First-principles data

Formula  Space group  Case  Functional  Remark  Result
the gas-phase ion-pair formation e⁻ + Ag(dmae) → Ag⁻ + dmae⁺ (rearranged) + e⁻  -  dmae: 2-dimethylaminoethoxo  PBE0-D3(BJ)//ωB97X-D3(BJ)  not checked against measurements  E_th (thermochemical, 0 K) 5.82 eV
Si  -  Pt at a substitutional site (Pt_Si), charge +1, spin 1/2, about C3v symmetry, nucleus: Si with 4 Si at 2.35 to 2.37 Å, 7.79 Å from the atom with the most spin, mean of 3 alike  DD-PBE0 on HSE06 geometries  -  integrated spin magnetization in the atom's Voronoi volume 0.016 electrons
tr6-CaSi2  -  r2SCAN structure  GGA-PBEsol  -  ballistic conductance per unit area across the (0001) plane 0.117 ×10¹⁵ S/m²; ballistic conductance per unit area across the (10-10) plane 0.206 ×10¹⁵ S/m²; ballistic conductance per unit area across the (11-20) plane 0.205 ×10¹⁵ S/m²; ballistic conductance per unit area across the (10-11) plane 0.208 ×10¹⁵ S/m²
non-crystalline In–Ga–Zn oxide with [In]:[Ga]:[Zn] = 1:1:4  -  Zn atom (bonded to 4 O at 1.90 to 2.07 Å), defect-free, quenched sample 3  HSE06 on r²SCAN geometries  such values missed their lab check; a learned potential made the glass; the sign means little, as η is near 1  C_Q(⁶⁷Zn) -22.7 MHz
cubic Y2O3  -  Si hopping between interstitial positions, path: the lowest for long-range travel, charge +4  r²SCAN  not checked against measurements  activation barrier for hopping 2.98 eV; volume of migration, defined as +∂E_m/∂p -4.6 Å³; lowest slope of migration energy vs. tensile biaxial strain in the (001) plane among hop orientations -31 meV/%; rate of change of the diffusion barrier with equibiaxial tensile strain in the (001) plane, highest value over orientations 88 meV/%; min. dE_m/dε over orientations (uniaxial stress ∥ [110], tensile ε > 0) -54 meV/%; maximum strain derivative of the migration barrier over orientations, uniaxial stress along [110] (tensile strain positive) 88 meV/%
α-cristobalite SiO2(101) slab with single (Q3) silanols at a coverage of 4.9 nm⁻²  -  C atom (in C2H5Zn; bonded to 2 H, C and Zn) of the adsorbed product of the step O-SiMe3* + ZnEt2 → O-ZnEt* + SiMe3Et (earlier: SiMe3(NMe2) binds at O-H and loses NMe2 as HNMe2), coverage 0.61 per nm²  r²SCAN on r²SCAN+rVV10 geometries  the product may have lower forms  ground-state Bader charge of C -0.20 e; Bader charge of C with the core hole (hole charge included) -1.12 e; Bader electrons gained by the adsorbate upon core-hole creation (overestimates the charge transfer) 0.16
CH3C(CH2)C(CH3)CH2O* → CH3C(CH2)C(CH3)CHO* + H* on Ru(10-15)  -  -  harmonic transition-state theory on rev-vdW-DF2  this method missed its lab check on barriers  log10 of the forward rate constant in s⁻¹ at 200 °C 6.9; log10 of the forward rate constant in s⁻¹ at 300 °C 8.0; log10 of the forward rate constant in s⁻¹ at 400 °C 8.8; log10 of the backward rate constant in site⁻¹ s⁻¹ at 300 °C and unit coverages -0.1
5-atom W cluster on TiN(111), with a full layer of O in the places of the next N, and H on one O in three  -  lowest flat-lying form  r²SCAN+rVV10  an idealized termination; the flat form isn't level  d_min(W-W) in the cluster 2.33 Å; shortest distance to a surface O atom 1.97 Å; Σq_Bader over the cluster atoms 1.75 e; cluster net spin magnetic moment from Hirshfeld analysis 0.6 Bohr magnetons; cluster–substrate binding energy excluding the relaxation of the detached cluster (positive = bound) 6.35 eV
adsorbate-free Cu (100) facet  -  surface Cu atom (bonded to 8 Cu, and to Si of the adsorbate; level with the adsorbate-free surface's top heavy atom) beside reacted SiH4 (split into SiH2 (on Cu) and 2 × H (on Cu)), coverage 0.99 per nm²  r²SCAN ΔSCF on r²SCAN+rVV10 geometries  its lab check passed, but had no case like this; other products may be lower  binding energy of the Cu 2p3/2 photoemission line (zero at the Fermi level, calibrated using one measured line) 932.74 eV; E_B(Cu 2p3/2) − E_B(substrate Cu 2p3/2) -0.06 eV; Cu 2p3/2 XPS shift due to initial-state effects, measured from the substrate's own peak -0.19 eV; relaxation contribution to the Cu 2p3/2 chemical shift with respect to the substrate peak 0.13 eV
Pt2Ga3  P-3m1  r2SCAN structure  r²SCAN with spin–orbit coupling  -  mean Fermi velocity v_F 8.98 ×10⁵ m/s
adsorbate-free W (110) facet  -  C atom (bonded to H, 2 C and Ru; one of 5 alike) of intact adsorbed RuCp2, coverage 0.88 per nm²  r²SCAN on r²SCAN+rVV10 geometries  partly dissociated, with a bond stretched by over 18%  ground-state Bader charge of C -0.11 e; Bader charge of C with the core hole (hole charge included) -1.19 e; Bader electrons gained by the adsorbate upon core-hole creation (overestimates the charge transfer) 0.81; max–min spread in initial-state C 1s chemical shifts among like atoms 0.33 eV
wurtzite CdSe  -  substitutional Zn on the Cd site (Zn_Cd)  HSE  -  single stable charge state of the dopant 0.00 e
polar orthorhombic (Pca21) Hf0.5Zr0.5O2 with Ca on 3.12% of the cation sites and compensating vacancies on 1.56% of the O sites  -  clamped to the polar phase's (001) plane at +2% biaxial strain, in its own lowest orientation, one quasi-random Zr16Hf15CaO63 cell  HSE06 on r²SCAN+rVV10 geometries  not checked against measurements  energy difference from the polar Pca2_1 film, E − E_film(Pca2_1) -14.1 meV per formula unit
TiAl2  Cmmm  interstitial N atom (N_i), with the a axis shorter than b  r²SCAN + defect scattering theory  not checked against measurements  Tr(Δρ_0)/(3c) (c → 0) 21.7 μΩ cm per at.%; specific residual resistivity along the a axis (dilute limit) 16.3 μΩ cm per at.%; dρ_0,b/dc (c → 0) 22.0 μΩ cm per at.%; dilute-limit defect resistivity per at.% for current along c 26.7 μΩ cm per at.%
Ta2N  P-31m  substitutional Si on the N site (Si_N), the lowest of the inequivalent sites  optB86b-vdW on r²SCAN geometries  not checked against measurements  dissolution energy of Si with bulk Si and N2 as reference states 5.25 eV
gas-phase dissociative ionization e⁻ + ZnH(NMe2) → ZnH + NMe2⁺ + 2 e⁻  -  -  ωB97M-V//ωB97X-D3(BJ)  not checked against measurements; unsure, as CCSD(T) disagrees; a ground state's spin is unsure; the ion is taken intact, though it has a lower isomer  E_th (thermochemical, 0 K) 11.77 eV
non-crystalline In–Ga–Zn oxide with [In]:[Ga]:[Zn] = 1:1:2  -  O atom (bonded to 1 In, 1 Ga and 1 Zn; 2.86 Å from the defect) at an O vacancy holding one H (charge +1; as H on metal; the missing O was bonded to 2 Ga and 1 Zn; nearest metals Ga at 1.7 Å, Ga at 1.9 Å, Zn at 2.0 Å, In at 3.2 Å and Zn at 3.4 Å)  r²SCAN  such values missed their lab check; a learned potential made the glass  C_Q(¹⁷O) 5.45 MHz; asymmetry parameter of the nuclear quadrupole interaction 0.18
a free-standing (111) film of 5 cation layers cut from cubic P-43m ZrO2  -  with 2 H2O taken up on each face per 45 Å² cell  r²SCAN+rVV10  not checked against measurements; the film left that phase as it relaxed, and what it became depends on the search; sensitive to the arrangement of H  mean bond length in cation plane 1 from the higher-E_vac surface 2.131 Å; mean bond length in cation plane 2 from the higher-E_vac surface 2.144 Å; mean bond length in cation plane 3 from the higher-E_vac surface 2.151 Å; mean bond length in cation plane 4 from the higher-E_vac surface 2.152 Å; mean bond length in cation plane 5 from the higher-E_vac surface 2.149 Å
monoclinic (P21/c) Hf0.5Zr0.5O2 with Gd on 3.12% of the cation sites and F on 1.56% of the anion sites  -  stress-free, one quasi-random Zr16Hf15GdO63F cell  HSE  not checked against measurements  short lattice constant of the pseudocubic cell 5.154 Å; intermediate pseudocubic lattice constant 5.195 Å; long-axis lattice parameter of the pseudocubic cell 5.326 Å
WSi2  I4/mmm  Al migration by the vacancy mechanism, on Si's site, paired with a vacancy of Si  r²SCAN  -  Bader charge of Al in the lowest-energy configuration 2.00 e; μ(Al) in the lowest-energy state 0.0 Bohr magnetons; relaxation volume in the lowest-energy state 0.0 Å³; shortest Al–Si interatomic distance in the most stable configuration 2.56 Å; shortest Al–W interatomic distance in the most stable configuration 2.60 Å
amorphous HfO2  -  reaction Hf-O + CH3OH → Hf-OCH3 + H-O of one molecule with one Hf-O bond, at one 2.4 Å bond picked for a low transition state, with the attacked Hf bonded to 6 O, and the leaving O to 4 Hf at angles of 88°, 122° and 132° to the bond  transition-state theory on r²SCAN+rVV10  not checked against measurements; a learned potential made the glass; other bonds change too; may be several orders of magnitude too high; the search is unsure in glasses with a metal; the attacked bond doesn't fully break; no tunnelling or back reaction  log10 of the first-order rate constant in s⁻¹ at 25 °C for a molecule adjacent to the bond -0.8; lg r at 25 °C (reaction frequency r per bond in s⁻¹, gas uptake equilibrated at 1 bar) -9.3
gas-phase reaction [ZnClBr]2 → 2 ZnClBr  -  -  PBE0-D3(BJ)  not checked against measurements  enthalpy of dissociation at 298 K 89.2 kJ mol⁻¹; entropy change of the reaction at 298 K and 1 bar 147 J/(mol K)
BaIn2  Imma  r2SCAN structure, axes a < b < c  HSE  -  ρ₀λ product along a (constant mean free path approximation) 47.6 ×10⁻¹⁶ Ω m²; b-axis ρ₀λ figure of merit in the constant-mean-free-path approximation 90.2 ×10⁻¹⁶ Ω m²; (ρ₀λ)_c, constant mean free path 76.2 ×10⁻¹⁶ Ω m²; resistivity scaling figure of merit ρλ (constant-λ approximation, from orientation-averaged σ) 66.3 ×10⁻¹⁶ Ω m²
the aqueous cleavage of the Si-H bond of Si(SiH3)3-H (a cluster model of silicon) by water  -  3 further explicit waters, in pure water, associative path  PBE0-D3(BJ)/SMD//B3LYP-D4  this method missed its lab check  effective activation Gibbs energy at 25 °C (maximum rise above the lowest preceding minimum, reactants included) 131.3 kJ mol⁻¹; log10(k_Eyring/s⁻¹) per bond at 25 °C in pure water -10.2
amorphous gallium zinc oxide with an atomic Ga:Zn ratio of 5:1  -  12 Zn atoms, defect-free, quenched sample 1  HSE06 on r²SCAN geometries  such values missed their lab check; a learned potential made the glass  mean absolute ⁶⁷Zn NQCC (C_Q) over all Zn nuclei 21.8 MHz; average absolute nuclear quadrupole coupling constant (C_Q) of ⁶⁷Zn for the 7 sites with 4-fold oxygen coordination 24.3 MHz; average absolute nuclear quadrupole coupling constant (C_Q) of ⁶⁷Zn for the 5 sites with 5-fold oxygen coordination 18.4 MHz
InGaZnO4  P2/m  Si on Ga's site next to interstitial F, Ga and Zn ordered in rows, charge +1, spin 1/2, about C1 symmetry, nucleus: Ga with 4 O at 1.82 to 1.86 Å, 1.82 Å from the atom with the most spin  r²SCAN on HSE06 geometries  a lower, rearranged state exists; the isotropic part lacks core polarization; in a test radical the isotropic part was over 25% off the all-electron value  ⁶⁹Ga isotropic hyperfine coupling -74.9 MHz; b(⁶⁹Ga) (axial hf term, A∥ = a + 2b) -0.89 MHz
adsorbed aluminum atom on the Al-terminated surface of (11-1)-oriented C2/m CuAl  -  top atoms shifted to the lowest form found in the cut's own cell, cell with β = 125°  r²SCAN  not checked against measurements; a lower path may exist; another, rearranged cut of this plane is lower; this form of the face wouldn't be stable in equilibrium  effective attempt frequency ν* (Vineyard) for migration across [1-10] 20 THz; magnitude of the imaginary mode frequency at the saddle point for the hop across [1-10] 2.0 THz
H interstitial in amorphous In-Ga-Zn-O (In:Ga:Zn = 2:3:1)  -  174-atom sample no. 7  DD-PBE0  a learned potential made the glass; the activation energy is too high, to judge by measurements  minimax barrier for long-range diffusion starting at the lowest-energy site, charge state +1 1.47 eV
Si3Ge (P-4m2) with 4.17% P occupancy of the Si sites (dopant density 1.5×10²¹ cm⁻³)  -  ordered alloy, periodic array of neutral dopants, site beside 4 Si, at the undoped r2SCAN lattice, site symmetry -42m, no spin-orbit coupling  TASK on r²SCAN geometries  not checked against measurements; another form is close in energy, and other methods may prefer it  free-electron count per dopant 1
O vacancy in the interfacial region of orthorhombic Hf0.5Zr0.5O2(100) on amorphous SiO2  -  4.5 Å into the orthorhombic Hf0.5Zr0.5O2 from interface 1, at a site bonded to 2 Hf + 1 Zr  TASK  one site in one model; the same calculation in HSE06 missed its lab check  ε(+2/+1) − E_VBM (orthorhombic Hf0.5Zr0.5O2) 3.38 eV; ε(+1/0) − E_VBM (orthorhombic Hf0.5Zr0.5O2) 3.87 eV
a-Al2O3 (7.2 F/nm²)  -  surface Al atom (bonded to F and 4 O, and to Cl of the adsorbate; 1.8 Å below the adsorbate-free surface's top heavy atom) beside intact adsorbed HCl, coverage 0.90 per nm²  PBEsol ΔSCF on r²SCAN+rVV10 geometries  its lab check passed, but had no case like this; one small patch, and a learned potential made the glass; the surface is metastable, as it has a lower form; a bond of the surface opens  E_B(Al 2p3/2) − E_B(substrate Al 2p3/2) 0.67 eV
the gas-phase dissociation GeH3Br → GeH2Br + H  -  -  ωB97M-V//ωB97X-D3(BJ)  not checked against measurements  BDE at 0 K 3.45 eV